First-principles data

| Formula | Symmetry | System | Theory | Remark | Result |
|---|---|---|---|---|---|
| CuAu-ordered Ga0.5Al0.5N | - | Va_Ga | DFT-HSE06 | - | (3-/2-) level relative to the valence band maximum 2.92 eV; (3-/2-) level's depth below the conduction band minimum 1.25 eV |
| tetragonal InIr2Nb2Sb (101) surface | #122 | outermost layer a half-occupied layer of Ir, subsurface NbSb, from the bulk band edges | DFT-r2SCAN | - | E_vac − E_CBM 3.83 eV |
| tetragonal Ca2N2Zn | #139 | Ca_Zn | r2SCAN with HSE06 band edges | - | (0/+) level relative to the valence band maximum 0.34 eV; (0/+) level's depth below the conduction band minimum 1.30 eV |
| orthorhombic Ge2HfSc (111) surface | #38 | outermost layer Ge, subsurface Hf | DFT-r2SCAN | - | electron work function 4.15 eV |
| hexagonal BO9Tb3W | #173 | Va_W | r2SCAN with HSE06 band edges | further charges may be stable | N_unpaired (q = -6) 0.00 |
| trigonal Ag2BaMnO8V2 (0001) surface | #147 | outermost layer a half-occupied layer of Ba, subsurface O | r2SCAN+U | - | surface energy γ 0.62 J/m2 |
| monoclinic NaBr·2H2O (001) surface | #14 | outermost layer Na, subsurface H | r2SCAN+rVV10 | - | position of filled surface states above the valence band edge 0.29 eV; isotropic surface stress f (tensile positive) 0.2 N/m |
| VIr3 | Pm-3m | (100) surface, ending in 2 Ir over VIr | DFT-r2SCAN | - | electron work function 5.09 eV |
| monoclinic In5RbS8 | #12 | Mn_In, 4i Wyckoff site with reduced coordinates (0.15, 0, 0.42) | DD-RSH-CAM | further charges may be stable | (-/3+) level relative to the valence band maximum 0.77 eV; (-/3+) level's depth below the conduction band minimum 1.97 eV |
| monoclinic O2Zr | #14 | Cl_O-Ge_Zr associate | DFT-HSE06 | Cl_O–Ge_Zr(+5) may not be converged; the host may rearrange around Cl_O–Ge_Zr(+5); the host may rearrange around Cl_O(+3) | E_bind (positive if bound) for Fermi level at the host's own trapped hole's level 1.05 eV |
| orthorhombic BPS4 | #23 | Si_B | r2SCAN+rVV10 with HSE06 band edges | - | ZPL energy for hole capture by the 0 charge state 2.09 eV; Franck-Condon shift d_FC for capture of a hole by a center of charge 0 1.23 eV; mean phonon energy E_ph for capture of a hole by the 0 charge state 27 meV; lower-bound estimate of the Huang–Rhys parameter S for hole trapping in charge state 0 45.4; ΔE_b (classical, nonradiative hole capture, q = 0) 0.15 eV; vertical emission energy for radiative hole capture by the 0 state 0.85 eV |
| triclinic BiNbO4 | - | Nb_Bi, 2i Wyckoff site with reduced coordinates (0.22, 0.17, 0.13) | DFT-HSE06 | - | (+/2+) level relative to the valence band maximum 3.00 eV; (+/2+) level's depth below the conduction band minimum 0.85 eV; (0/+) level relative to the valence band maximum 3.23 eV; (0/+) level's depth below the conduction band minimum 0.61 eV |
| orthorhombic Ca3MgO4 | #65 | H_i | DFT-HSE06 | - | (-/+) level relative to the valence band maximum 3.83 eV; (-/+) level's depth below the conduction band minimum 1.78 eV |
| CrB-type CoY (110) surface | - | outermost layer Y, subsurface Co | DFT-r2SCAN | - | electron work function 2.70 eV |
| orthorhombic ordered GeSe0.75S0.25 | #31 | Va_Se, Wyckoff site 4b, x = 0.25, y = 0.27, z = 0.95, growth conditions minimizing the defect formation energy | r2SCAN with HSE06 band edges | further charges may be stable; By its imaginary polar vibration the perfect crystal would distort at 0 K, and these numbers are for the undistorted form | formation energy for E_F in the middle of the band gap 1.18 eV |
| Ba3Hf2O7 | I4/mmm | Nb on Hf's site | DFT-HSE06 | - | (0/+) level relative to the valence band maximum 3.71 eV; (0/+) level's depth below the conduction band minimum 1.48 eV; (-/0) level relative to the valence band maximum 4.50 eV; (-/0) level's depth below the conduction band minimum 0.69 eV; (2-/-) level relative to the valence band maximum 4.92 eV; (2-/-) level's depth below the conduction band minimum 0.26 eV |
| tetragonal Cd2OSe (101) surface | #122 | outermost layer a half-occupied layer of Cd, subsurface Se, from the bulk band edges | DFT-r2SCAN | - | E_vac − E_CBM 5.55 eV |
| B82-Zr2Al | P63/mmc | (0001) surface, ending in half a plane of Zr over ZrAl | DFT-r2SCAN | - | outward relaxation of surface Zr atoms relative to the slab center -0.23 Å |
| Fe2P-type GePt2 | #189 | Va_Pt⁰, Wyckoff position 3f at (0.38, 0, 0), in the Pt-rich limit | DFT-r2SCAN | Another defect let the crystal relax to a form that is 11 meV per atom lower, so the crystal is unstable at 0 K, and these numbers are for the undistorted form | formation energy without structural relaxation 0.44 eV; change in total magnetic moment 0.0 μ_B |
| FeTa2S4 | P-3m1 | - | r2SCAN+rVV10 | - | exfoliation energy (E_exf) 26.6 meV Å⁻²; E_exf 36 meV/atom; monolayer density of states at the Fermi level 0.30 per eV per atom; work function of the layer 5.83 eV; net magnetisation M of the isolated layer 3.34 μB per formula unit |
| cubic La3O6Y | #206 | O_i, in the growth environment that most promotes this defect | r2SCAN with HSE06 band edges | further charges may be stable | ΔE_f(q = 0) with the Fermi energy at the VBM 1.55 eV; ΔE_f(q = -1) with the Fermi energy at the VBM 3.28 eV; ΔE_f(q = -2) with the Fermi energy at the VBM 4.43 eV |
| orthorhombic perovskite GaO3Y | - | Cl_O, 8d site (0.2, 0.55, 0.7), growth conditions most favorable to the defect | r2SCAN with HSE06 band edges | further charges may be stable | ΔE_f(q = +1) with the Fermi energy at the VBM -0.55 eV; ΔE_f(q = -1) with the Fermi energy at the VBM 11.21 eV |
| monoclinic Cu2HfSe3 | #12 | Nb_Hf, in the growth environment that most promotes this defect | r2SCAN with HSE06 band edges | - | formation energy for E_F in the middle of the band gap 1.28 eV |
| monoclinic LaO9V3 | #11 | N_O, 4f site at (0.39, 0.59, 0.56), at the chemical potential limit giving the lowest defect formation energy | r2SCAN with HSE06 band edges | further charges may be stable | ΔE_f(q = +3) with the Fermi energy at the VBM -1.13 eV; ΔE_f(q = +2) with the Fermi energy at the VBM 0.43 eV; ΔE_f(q = +1) with the Fermi energy at the VBM 2.24 eV; ΔE_f(q = 0) with the Fermi energy at the VBM 4.39 eV; ΔE_f(q = -1) with the Fermi energy at the VBM 6.21 eV |